DFT results

Calculations on the reaction cyclo[C(CH(CH3)2)CH(O)CHC(CH3)CHCH]* + O* → cyclo[C(CH(CH3)2)CH(O)CHC(CH2)CHCH]* + OH* on Ru(0001) with harmonic transition-state theory on rev-vdW-DF2 (remark: this method missed its lab check on barriers) yield a log10 of the forward reaction rate per site in s⁻¹ at unit coverages and 200 °C of 0.8, a log10 of the forward reaction rate per site in s⁻¹ at unit coverages and 300 °C of 3.0, a log10 of the forward reaction rate per site in s⁻¹ at unit coverages and 400 °C of 4.5 and a common logarithm of the rate constant of the back reaction in s⁻¹ per site, at 300 °C and unit coverages of 3.6.
With harmonic transition-state theory on rev-vdW-DF2, we obtain for the reaction CHC(C)OH* → CHC(C)O* + H* on Ir(211) (remark: this method missed its lab check on barriers) a log10 k_fwd (s⁻¹) at 200 °C of 6.7, a log10 k_fwd (s⁻¹) at 300 °C of 7.8, a log10 k_fwd (s⁻¹) at 400 °C of 8.6 and a common logarithm of the rate constant of the back reaction in s⁻¹ per site, at 300 °C and unit coverages of 5.9.
Calculations on the decomposition of surface-bound CH₂CHCHCH₂ to surface-bound CH₂CHCHCH and hydrogen adatom on Mo(110) with harmonic transition-state theory on optB88-vdW//rev-vdW-DF2 (remark: the same calculation in rev-vdW-DF2 missed its lab check on barriers) yield a log10 k_fwd (s⁻¹) at 200 °C of 7.8, a log10 k_fwd (s⁻¹) at 300 °C of 8.8, a log10 k_fwd (s⁻¹) at 400 °C of 9.5, a common logarithm of the rate constant of the back reaction in s⁻¹ per site, at 300 °C and unit coverages of 4.4 and a log10 γ at 300 °C, γ = reaction probability per gas-surface collision of 0.0.
Calculations on the reaction Mo(NH2)I2* → Mo(NH2)I* + I* on Mo/N-terminated β-Mo2N(001) with harmonic transition-state theory on optB88-vdW//rev-vdW-DF2 (remark: the same calculation in rev-vdW-DF2 missed its lab check on barriers; the program warned about an electronic state) yield a log10 k_fwd (s⁻¹) at 200 °C of 10.5, a log10 k_fwd (s⁻¹) at 300 °C of 10.9, a log10 k_fwd (s⁻¹) at 400 °C of 11.1 and a common logarithm of the rate constant of the back reaction in s⁻¹ per site, at 300 °C and unit coverages of 6.3.
Calculations on the reaction cyclo[CCHCHCHCH]* → CHCHCHCHC* on Ru/Si-terminated CsCl-type RuSi(110) with harmonic transition-state theory on RPBE//rev-vdW-DF2 yield a log10 k_fwd (s⁻¹) at 200 °C of -1.2, a log10 k_fwd (s⁻¹) at 300 °C of 1.3 and a log10 k_fwd (s⁻¹) at 400 °C of 3.1.
Calculations on dissociation of adsorbed AlH₃I into AlH₂I* and H* on Al-terminated θ-CuAl₂(001) with harmonic transition-state theory on rev-vdW-DF2 (remark: this method missed its lab check on barriers) yield a log10 k_fwd (s⁻¹) at 200 °C of 6.9, a log10 k_fwd (s⁻¹) at 300 °C of 8.0, a log10 k_fwd (s⁻¹) at 400 °C of 8.9 and a common logarithm of the rate constant of the back reaction in s⁻¹ per site, at 300 °C and unit coverages of 10.1.
Calculations on the reaction SiCl3CH3* → SiCl2CH3* + Cl* on Si-terminated CoSi2(111) with harmonic transition-state theory on r²SCAN+rVV10//rev-vdW-DF2 (remark: the same calculation in rev-vdW-DF2 missed its lab check on barriers) yield a log10 k_fwd (s⁻¹) at 200 °C of 1.8, a log10 k_fwd (s⁻¹) at 300 °C of 3.6, a log10 k_fwd (s⁻¹) at 400 °C of 4.8, a common logarithm of the rate constant of the back reaction in s⁻¹ per site, at 300 °C and unit coverages of -3.1 and a log10 γ at 300 °C, γ = reaction probability per gas-surface collision of -9.2.
Calculations on splitting of chemisorbed CH₃CH into adsorbed CH₂CH and a hydrogen adatom on Si-terminated MoSi₂(112) with the tetragonal structure with harmonic transition-state theory on optB88-vdW//rev-vdW-DF2 (remark: the same calculation in rev-vdW-DF2 missed its lab check on barriers) yield a log10 k_fwd (s⁻¹) at 200 °C of 2.0, a log10 k_fwd (s⁻¹) at 300 °C of 3.9, a log10 k_fwd (s⁻¹) at 400 °C of 5.2 and a common logarithm of the rate constant of the back reaction in s⁻¹ per site, at 300 °C and unit coverages of 2.0.
With harmonic transition-state theory on optB88-vdW//rev-vdW-DF2, we obtain for the reaction RhCp(CO)2* → Rh(cyclo[CCHCHCHCH])(CO)2* + H* on Rh(111) precovered with 5.7 NH per nm² (slab area 1.57 × 10⁻¹⁴ cm² per cell) (remark: the same calculation in rev-vdW-DF2 missed its lab check on clean surfaces' barriers; may be too fast, as any rise to the separated fragments isn't counted) a log10 k_fwd (s⁻¹) at 200 °C of -0.7, a log10 k_fwd (s⁻¹) at 300 °C of 1.6, a log10 k_fwd (s⁻¹) at 400 °C of 3.3 and a log10 of the reactive sticking probability at 300 °C, assuming no blocking by the layer of 0.0.
With harmonic transition-state theory on RPBE//rev-vdW-DF2, we obtain for the reaction cyclo[CH(Si)CHCHCHCH]* → (Cp)* + Si* on Ni/Si-terminated NiSi(111) a log10 k_fwd (s⁻¹) at 200 °C of 11.4, a log10 k_fwd (s⁻¹) at 300 °C of 11.8, a log10 k_fwd (s⁻¹) at 400 °C of 12.2 and a common logarithm of the rate constant of the back reaction in s⁻¹ per site, at 300 °C and unit coverages of 7.1.
Calculations on the decomposition of surface-bound N(CH₃)₂ to surface-bound CH₃NCH₂ and hydrogen adatom on W(110) with harmonic transition-state theory on RPBE//rev-vdW-DF2 yield a log10 k_fwd (s⁻¹) at 200 °C of 8.1, a log10 k_fwd (s⁻¹) at 300 °C of 8.9, a log10 k_fwd (s⁻¹) at 400 °C of 9.5 and a common logarithm of the rate constant of the back reaction in s⁻¹ per site, at 300 °C and unit coverages of 0.6.
With harmonic transition-state theory on r²SCAN+rVV10//rev-vdW-DF2, we obtain for the NH₃* + O* → NH₂* + OH* step on the (111) surface of Cu (remark: the same calculation in rev-vdW-DF2 missed its lab check on barriers; a lower minimum lies just before the saddle) a log10 of the forward reaction rate per site in s⁻¹ at unit coverages and 200 °C of 8.6, a log10 of the forward reaction rate per site in s⁻¹ at unit coverages and 300 °C of 9.3 and a log10 of the forward reaction rate per site in s⁻¹ at unit coverages and 400 °C of 9.9.